Computed values

formula, space group, theory, result
Ca4RhZn, C2/c, r²SCAN, number of 4d electrons per rhodium atom in filled states 9.0; occupied Rh 4d band center relative to the Fermi level -1.94 eV; number of 3d electrons per zinc atom in filled states 10; occupied Zn 3d band center relative to the Fermi level -7.28 eV
Hf2ZrNi4P4, Pm, r²SCAN, volume-normalized absorption cross section of a small nanosphere in water (400–700 nm) 13 μm²/μm³; volume-normalized absorption cross section of a small nanosphere in water (700–1350 nm) 4.0 μm²/μm³
CdIn2Se4, I-42m, r2SCAN+rVV10, average QTAIM atomic volume of Cd 21.9 Å3; average QTAIM atomic volume of In 20.9 Å3; average QTAIM atomic volume of Se 33.7 Å3
CoRuIr6, P4/mmm, r²SCAN, magnetization M 0.00 μB/atom
Sb3Te2S, P-3m1, HSE06, bandgap calculated with spin–orbit coupling (SOC) 0.13 eV
TlAs4O6I, P6/mmm, r2SCAN with spin–orbit coupling, spin splitting of the valence band 0.00 meV; spin-splitting coefficient α_VB 0.00 eV Å; conduction-electron spin splitting 0.00 meV; SOC-induced spin-splitting parameter α (conduction band) 0.00 eV Å
RbLiBeTe2, I-4m2, r2SCAN+rVV10, electric field gradient V_zz at Rb -1.42 ×10²¹ V/m²; quadrupole asymmetry parameter for rubidium 0.00; magnitude of C_Q(Rb) 4.58 MHz; highest-frequency Rb NQR line 2.29 MHz; electric field gradient V_zz at Li -0.032 ×10²¹ V/m²; quadrupole asymmetry parameter for lithium 0.00
Ba2Cu3O2Se2, I4/mmm, r²SCAN, average QTAIM atomic volume of Ba 23.6 Å3; average QTAIM atomic volume of Cu 13.1 Å3; average QTAIM atomic volume of O 12.7 Å3; average QTAIM atomic volume of Se 26.8 Å3